Calculated properties

r2SCAN on r2SCAN+rVV10 geometries run on CoSi2(111) without adsorbates, its outer trilayer consisting of one Co plane between two Si planes, surface Si atom (bonded to 3 Co and 2 Si, and to Cl of the adsorbate; level with the adsorbate-free surface's top heavy atom) beside reacted InCl3 (split into Cl2In (on Co and Si) and Cl (on Co and Si)), at a coverage of 0.91/nm² (remark: other products may be lower) finished: ground-state Bader charge of Si = 0.90 e, net Bader charge of the core-ionized silicon atom, core-hole charge included = -0.03 e
r2SCAN on r2SCAN+rVV10 geometries run on TiSi2(001) (Strukturbericht C54, clean surface), surface Si atom (bonded to Si and 4 Ti, and to Ta of the adsorbate; 0.1 Å below the adsorbate-free surface's top heavy atom; one of 2 alike) beside intact adsorbed TaCl5, at a coverage of 0.64/nm² (remark: the thin slab distorts; the surface is metastable, as it has a lower form; at best metastable, as a reacted form is lower) finished: ground-state Bader charge of Si = -0.51 e, net Bader charge of the core-ionized silicon atom, core-hole charge included = -1.09 e
r²SCAN run on Si2N2O [Cmc21], vacancy of O next to a vacancy of Si, charge -2, atom: Si with 3 N at 1.65 to 1.66 Å, 2.0 Å from the defect (remark: the vacancy's electrons may be shared out unevenly) finished: ground-state Bader charge of Si = 2.95 e
r2SCAN on r2SCAN+rVV10 geometries run on OH-terminated α-cristobalite SiO2(101) bearing 4.9 single Si–OH groups per square nanometer, Si atom (in C4H11NSi; bonded to H and N, and to O of the surface) of the adsorbed product of the step O-SiH2(NEt2)* + H → O-SiH(NEt2)* + H2 (earlier: SiH2(NEt2)2 binds at O-H and loses NEt2 as HNEt2), at a coverage of 0.61/nm² (remark: the product may have lower forms) finished: ground-state Bader charge of Si = 2.18 e, net Bader charge of the core-ionized silicon atom, core-hole charge included = 2.00 e, local spin magnetic moment on Si in the ground state = 0.26 Bohr magnetons, on-site spin magnetic moment μ_s of Si (XPS final state, with core hole) = 0.22 Bohr magnetons, Bader electrons gained by the adsorbate upon core-hole creation (overestimates the charge transfer) = 0.27
r2SCAN on r2SCAN+rVV10 geometries run on clean NiSi(010) (Pnma setting, b the shortest axis), surface Si atom (bonded to 4 Ni and Si, and to Ge of the adsorbate; 0.1 Å above the adsorbate-free surface's top heavy atom) beside reacted GeH4 (split into GeH3 (on Ni and Si) and H (on Si)), at a coverage of 0.89/nm² (remark: the thin slab distorts; the surface is metastable, as it has a lower form; other products may be lower) finished: ground-state Bader charge of Si = 0.38 e, net Bader charge of the core-ionized silicon atom, core-hole charge included = -0.52 e
r2SCAN on r2SCAN+rVV10 geometries run on clean Si(100)-p(2×2) surface with asymmetric dimers, surface Si atom (bonded to 3 Si, and to C of the adsorbate; 0.3 Å below the adsorbate-free surface's top heavy atom) beside intact adsorbed RuCp2, at a coverage of 0.85/nm² (remark: partly dissociated, with a bond stretched by over 18%) finished: ground-state Bader charge of Si = 0.79 e, net Bader charge of the core-ionized silicon atom, core-hole charge included = -0.74 e
r2SCAN on r2SCAN+rVV10 geometries run on pristine (-111) facet of m-HfO2, Si atom (in C3H9Si; bonded to 3 C, and to O of the surface) of the adsorbed product of the step SiMe3(NMe2) → SiMe3* + NMe2*, at a coverage of 0.76/nm² (remark: the product may have lower forms) finished: ground-state Bader charge of Si = 2.90 e, net Bader charge of the core-ionized silicon atom, core-hole charge included = 2.23 e, Bader electrons gained by the adsorbate upon core-hole creation (overestimates the charge transfer) = 0.25
r²SCAN run on MoN [Pnma], Si interstitial migration, b < c < a finished: silicon Bader net charge in the minimum-energy state = 2.19 e, Si magnetic moment in the lowest-energy configuration = 0.0 Bohr magnetons, ground-state relaxation volume = 14.1 Å³, shortest Si–N interatomic distance in the most stable configuration = 1.78 Å